DFT results

CuPt-ordered InGaSb2 in R3m (+2.4% biaxial strain in the (0001) plane) was studied in PBE (remark: without LO-TO splitting), where its highest zone-center phonon frequency equals 189 cm-1.

Within PBEsol, digold sulfide (Au₂S) in Pn-3m, No. 224 (remark: without LO-TO splitting) is found to have a highest zone-center phonon frequency of 408 cm-1.

Within LDA, InAl2BSb4 in R3m (remark: without LO-TO splitting) is found to have a highest zone-center phonon frequency of 539 cm-1.

Cd₆SeS₂Te₃ in P31m, No. 157 was studied in SevenNet-0 (machine-learned potential) (remark: without LO-TO splitting), where its highest zone-center phonon frequency equals 231 cm-1.

NbSi3C4 in P3m1 was studied in PET-OMAD-S (machine-learned potential) (remark: without LO-TO splitting), where its highest zone-center phonon frequency equals 866 cm-1.

Within PBEsol, MgCdF4 in Cmmm (-3% biaxial strain in the (010) plane) (remark: without LO-TO splitting) is found to have a highest zone-center phonon frequency of 567 cm-1.

Cu3Au-type Ir₃Ta was studied in r2SCAN (remark: without LO-TO splitting), where its highest zone-center phonon frequency equals 179 cm-1.

AuLi₂P in P6₃/mmc, No. 194 (under biaxial strain of +2.4% in the (0001) plane, other dimensions fixed) was studied in MACE-MPA-0 (machine-learned potential) (remark: without LO-TO splitting), where its highest zone-center phonon frequency equals 387 cm-1.